Compound, Symmetry, Theory, Remark, Sn5Si3–Pb5Si3 mixing energy (Amm2 endmembers as reference) [meV atom⁻¹]
SnPb4Si3, Amm2, HSE, doubtful: the cell and its end members may not have kept one structure, 38.36